Computed values

zinc-blende SeZn, Li_Zn-V_Se complex, charge state -1 by r2SCAN (remark: such values missed their lab check, which had only other elements) → initial-state EB(defective) − EB(pristine) for Zn 2p, averaged over 3 atoms 2.6 Å from the defect center -0.10 eV, initial-state EB(defective) − EB(pristine) for Se 3d, averaged over 3 atoms 3.1 Å from the defect center -0.78 eV, initial-state EB(defective) − EB(pristine) for Se 3d, averaged over 6 atoms 4.0 Å from the defect center -0.32 eV, initial-state EB(defective) − EB(pristine) for Zn 2p, averaged over 5 atoms 4.2 Å from the defect center -0.40 eV, initial-state EB(defective) − EB(pristine) for Se 3d, averaged over 3 atoms 5.0 Å from the defect center -0.29 eV